Computed values

Within DFT (r2SCAN), Gd₂Sb (I4/mmm) is found to have a D_calc of 8.26 g/cm3, an energy above the lowest-energy combination of other phases of -30 meV atom⁻¹, a cohesive energy of the solid of 4.53 eV/atom and a DOS at the Fermi level of 0.47 per eV per atom.

GaInPd₂ (P2₁) was studied in DFT (r2SCAN), where its heat of formation equals -0.59 eV/atom.

CoI₂ (I4̄2d) was studied in r²SCAN+rVV10, where its max. atomic moment equals 2.39 μ_B, its magnetization equals 0.00 T and its energy by which FM order is favored over the best competing order equals -55 meV per magnetic atom.

Within hybrid DFT (HSE06), BeHF (P4̄) is found to have a calculated smallest valence-to-conduction band separation at the same k-point of 8.11 eV.